DFT results

Q: What does DFT (LDA) give for brookite TiO2 with 2 Al for Ti and 1 O vacancy in 16 formula units (one quasi-random cell, stress-free) (remark: the same calculation in r2SCAN+rVV10 missed its lab check; these methods wrongly put other TiO2 phases below rutile; the brookite cell's phonons weren't tested)?
A: The energy relative to the rutile phase is -17.7 meV per formula unit.

Task: estimate the DFT (LDA) result for In/F co-substituted TiO2 (α-PbO2 type, 8 f.u., 2 In replacing Ti and 2 F replacing O) (most favorable arrangement found, no external stress) (remark: the same calculation in r2SCAN+rVV10 missed its lab check; these methods wrongly put other TiO2 phases below rutile; the α-PbO2-type cell's phonons weren't tested).
Answer: energy relative to the rutile phase -40.2 meV per formula unit

Q: What does r2SCAN+rVV10 give for TiO2 (anatase, 16 f.u.) with Y on 1 of the Ti sites and F on 1 of the O sites (most favorable arrangement found, no external stress) (remark: this method missed its lab check; the rutile cell can't hold a distortion that may lower it; these methods wrongly put other TiO2 phases below rutile)?
A: The energy relative to the rutile phase is -3.2 meV per formula unit.

Q: What does r2SCAN+rVV10 give for P/N co-substituted TiO2 (α-PbO2 type, 8 f.u., 1 P replacing Ti and 1 N replacing O) (most favorable arrangement found, no external stress) (remark: this method missed its lab check; these methods wrongly put other TiO2 phases below rutile; the α-PbO2-type cell's phonons weren't tested)?
A: The energy relative to the rutile phase is 24.4 meV per formula unit.

Q: What does r2SCAN+rVV10 give for TiO2 (anatase, 8 f.u.) with Al on 2 of the Ti sites and Cl on 2 of the O sites (most favorable arrangement found, no external stress) (remark: this method missed its lab check; these methods wrongly put other TiO2 phases below rutile)?
A: The energy relative to the rutile phase is 22.7 meV per formula unit.

Q: What does r2SCAN+rVV10 give for brookite TiO2 with 2 Ti replaced by Hf in a cell of 8 formula units (quasi-random site occupation (one cell), zero-stress geometry) (remark: this method missed its lab check; these methods wrongly put other TiO2 phases below rutile; the brookite cell's phonons weren't tested)?
A: The energy relative to the rutile phase is -21.4 meV per formula unit.

Q: What does HSE06 on r2SCAN+rVV10 geometries give for the anatase polymorph of TiO2 with 1 O-site vacancy and substitution of 2 Ti by Al per 8 formula units (quasi-random site occupation (one cell), zero-stress geometry) (remark: the same calculation in r2SCAN+rVV10 missed its lab check; the anatase cell is partly reconstructed; these methods wrongly put other TiO2 phases below rutile)?
A: The energy relative to the rutile phase is -67.7 meV per formula unit.

Q: What does r2SCAN+rVV10 give for α-PbO2-type TiO2 with 4 Ga for Ti and 2 O vacancies in 8 formula units (most favorable arrangement found, no external stress) (remark: this method missed its lab check; the rutile cell is probably only metastable; the α-PbO2-type cell is probably only metastable; the α-PbO2-type cell is partly reconstructed; these methods wrongly put other TiO2 phases below rutile; the α-PbO2-type cell's phonons weren't tested)?
A: The energy relative to the rutile phase is -221.9 meV per formula unit.